Calculated properties

We ran HSE06 on r2SCAN geometries on an excess Bi atom dissolved in methylated organosilicate (SiCOH), one –CH3 per Si (averaged over cells with only the lowest-energy site of each counted) (remark: not checked against measurements; the glass is a bond-switching model) and found that its transition level above valence band (+2/+1) is 1.12 eV, its transition level above valence band (+1/0) is 2.89 eV and its transition level above valence band (0/-1) is 5.23 eV.

When C on Se's site in wurtzite CdSe (P63mc) is calculated with DD-RSH-CAM (remark: spin-orbit coupling matters here, and is left out; a charge may not be stable), the transition level above valence band (-1/-2) is 1.89 eV and the transition level below conduction band (-1/-2) is 0.21 eV.

We ran DD-r2SCAN on N on Si's site next to interstitial C in diamond cubic Si (Fd-3m) (in its lowest form at each charge) and found that its transition level above valence band (+1/0) is 0.34 eV, its pressure coefficient of the transition level's height above the valence band (+1/0) is -13 meV/GPa and its pressure coefficient of the transition level's depth below the conduction band (+1/0) is -4 meV/GPa.

When P incorporated on the Si sublattice complexed with a vacant O site in zircon-type hafnium silicate (ground-state configuration in each charge state) is calculated with HSE06 (remark: not checked against measurements), the transition level above valence band (+1/-1) is 5.76 eV, the pressure coefficient of the transition level's height above the valence band (+1/-1) is 17 meV/GPa and the pressure coefficient of the transition level's depth below the conduction band (+1/-1) is 8 meV/GPa.

When Hf incorporated on the Ta sublattice in B-tantala is calculated with r2SCAN with HSE06 band edges + a polaron self-interaction correction (remark: spin-orbit coupling matters here, and is left out; less sure for a partly filled d or f shell; a charge may not be stable; the host's gap is unsure; this method missed its lab check), the transition level above valence band (0/-1) is 0.87 eV and the transition level below conduction band (0/-1) is 3.87 eV.

We ran HSE06 on an intralayer O interstitial in free-standing monolayer BiOCl (remark: the same atoms are lower as another defect; such values missed their lab check) and found that its transition level above valence band (+2/0) is 0.69 eV, its transition level below conduction band (+2/0) is 3.08 eV and its transition level relative to the vacuum level (+2/0) is -7.49 eV.

We ran DD-RSH-CAM on Cu on Hf's site in monoclinic HfO2 (P21/c) (remark: less sure for a partly filled d or f shell; this method missed its lab check) and found that its transition level above valence band (+1/-2) is 1.87 eV, its transition level below conduction band (+1/-2) is 4.92 eV, its transition level above valence band (-2/-3) is 5.86 eV and its transition level below conduction band (-2/-3) is 0.92 eV.

When intralayer W_i in freestanding 1L-WSe₂ (2H, biaxial strain ε = −2%) is calculated with rev-vdW-DF2 (remark: the same atoms are lower as another defect; such values missed their lab check), the transition level above valence band (0/-1) is 1.71 eV, the transition level below conduction band (0/-1) is -0.16 eV, the transition level relative to the vacuum level (0/-1) is -3.53 eV, the transition level above valence band (-1/-2) is 2.21 eV, the transition level below conduction band (-1/-2) is -0.67 eV and the transition level relative to the vacuum level (-1/-2) is -3.02 eV.

When Cl at an interstitial site in zinc-blende boron nitride is calculated with HSE06 (remark: a lower state may be missing; not converged with the cell's size; the host's gap may be too narrow; this method missed its lab check), the transition level above valence band (0/-1) is 4.39 eV and the transition level below conduction band (0/-1) is 1.40 eV.

We ran HSE06 on Pd incorporated on the Si sublattice in α-quartz silica (overall spin moment 1 μB when the defect charge is +1, 2 μB when it is 0) (remark: the spin is unsure; a lower state was found) and found that its transition level above valence band (+1/0) is 0.89 eV and its transition level below conduction band (+1/0) is 6.93 eV.

When intralayer interstitial C in free-standing monolayer MoTe₂ (2H phase) is calculated with dielectric-dependent range-separated hybrid r2SCAN (remark: the defect holds the carrier little better than the perfect sheet does; such values missed their lab check), the transition level above valence band (0/-1) is 2.01 eV, the transition level below conduction band (0/-1) is -0.10 eV, the transition level relative to the vacuum level (0/-1) is -3.39 eV, the transition level above valence band (-1/-2) is 2.00 eV, the transition level below conduction band (-1/-2) is -0.10 eV and the transition level relative to the vacuum level (-1/-2) is -3.40 eV.

We ran HSE06 on a vacancy of As in zinc-blende GaAs (F-43m) (in its lowest form at each charge) and found that its transition level above valence band (+3/+1) is 0.12 eV, its pressure coefficient of the transition level's height above the valence band (+3/+1) is -104 meV/GPa and its pressure coefficient of the transition level's depth below the conduction band (+3/+1) is 221 meV/GPa.